Computed values

orthorhombic Hf3CN2 (space group Immm) was studied in SCAN, where its density of states within about 0.2 eV of the Fermi level equals 0.242 states/eV per atom.
bct elemental tin (space group I4/mmm) was studied in PBEsol+SOC, where its density of states within about 0.2 eV of the Fermi level equals 0.515 states/eV per atom and its mean Fermi velocity equals 15.31 10⁵ m/s.
KPd2As2 (space group P4/mmm) was studied in PBE, where its density of states within about 0.2 eV of the Fermi level equals 0.627 states/eV per atom, its shear modulus (Hill average) equals 19.78 GPa, its Young's modulus (Hill average) equals 51.13 GPa, its elastic constant C11 equals 108.0 GPa, its elastic constant C12 equals 20.78 GPa and its elastic constant C13 equals 24.81 GPa.
Within r2SCAN, LiNiOS (space group R3m) (at 8 GPa) is found to have a density of states within about 0.2 eV of the Fermi level of 0.532 states/eV per atom and a mean Fermi velocity of 2.850 10⁵ m/s.